compound	space group	theory	result
intermetallic MnPd4CuNi3	Fmm2	MACE-MPA-0 (machine-learned potential)	shear modulus (Hill average) 65.18 GPa; Young's modulus (Hill average) 172.2 GPa; highest zone-centre vibration of the computed cell 237.1 cm⁻¹; energy of mixing from MnPd4Cu4 and MnPd4Ni4 in the I4/mmm structure 3.180 meV/atom; Poisson's ratio (Hill average) 0.321; longitudinal speed of sound in a polycrystal 5.006 km/s
intermetallic Cu8Ti2Pt	C2/m	PET-OMat-S (machine-learned potential)	shear modulus (Hill average) 49.07 GPa; Young's modulus (Hill average) 132.8 GPa; highest zone-centre vibration of the computed cell 262.7 cm⁻¹; energy of mixing from Cu8Ti3 and Cu8Pt3 in the C2/m structure -3.575 meV/atom; Poisson's ratio (Hill average) 0.353; longitudinal speed of sound in a polycrystal 4.836 km/s
intermetallic Nb2Ni	I4/mcm	MACE-MPA-0 (machine-learned potential)	shear modulus (Hill average) 48.07 GPa; Young's modulus (Hill average) 133.3 GPa; elastic constant C11 264.6 GPa; elastic constant C12 193.2 GPa; elastic constant C13 144.7 GPa; elastic constant C33 265.9 GPa
Be2CuGaS4	I-42m	PET-MAD-S 1.6+D3(BJ) (machine-learned potential)	shear modulus (Hill average) 47.89 GPa; Young's modulus (Hill average) 122.3 GPa; elastic constant C11 131.5 GPa; elastic constant C12 68.15 GPa; elastic constant C13 72.21 GPa; elastic constant C33 136.0 GPa